First-principles data

H interstitial near the interface of fully strained Al0.5Ga0.5N on GaN(0001), 2.4 Å into the Al0.5Ga0.5N from interface 1, the Ga face, (0001), of GaN against Al0.5Ga0.5N, bonded to 1 N at charge +1, bonded to 1 Al + 2 Ga at charge -1 by HSE06 (remark: one site in one model; a metastable level; this method missed its lab check) → ε_vert(0→-1) − E_VBM(GaN) 3.08 eV, relaxation energy after the vertical transition from charge 0 to -1 1.22 eV, ε_vert(-1→0) − E_VBM(GaN) 0.87 eV, relaxation energy after the vertical transition from charge -1 to 0 0.99 eV, mass-weighted distortion ΔQ (0/-1) 2.0 amu^½ Å